Simulation summary

## Sn2TeS3 (R-3m)
PBEsol+D3(BJ) results
computed band gap: 0.00 eV

## AgHgInS3 (Cm)
SCAN+rVV10 results
energy of formation: -0.43 eV per atom

## half-Heusler ErPtBi
HSE06 results
computed band gap: 0.00 eV

## YPtPdIn (F-43m)
PET-OMat-S (machine-learned potential) results
volume: 19.6 Å³ per atom

## BiPO4 (Cmcm)
PBEsol results
lowest optical phonon at the zone centre (negative if imaginary): 11.95 cm⁻¹
mean electronic relative permittivity: 4.314
long-wavelength refractive index (mean over directions): 2.077

## TiNbWAl9 (Fmm2)
PET-OMAD-S (machine-learned potential) results
remark: without LO-TO splitting
top optical phonon: 386 cm⁻¹

## TiNbAlN (P-6m2)
HSE06 results
density of states within about 0.2 eV of the Fermi level: 0.348 states/eV per atom

## Gd4P3Sb (Cmmm)
PBEsol results
longitudinal speed of sound in a polycrystal: 4.477 km/s
transverse speed of sound in a polycrystal: 2.627 km/s
elastic Debye temperature: 299.7 K